Simulation summary

the gas-phase reaction ZnMe(OMe) → ZnMe + OMe
functional: PBE0-D3(BJ)
Zn-O distance to the leaving ligand in the reactant: 1.765 Å
total Wiberg-Mayer bond order to the leaving ligand: 0.40
relaxed force constant of the bond that breaks: 344 N/m
Bader charge on the leaving ligand in the reactant: -0.66 e
electronic dissociation energy to unrelaxed fragments: 364 kJ/mol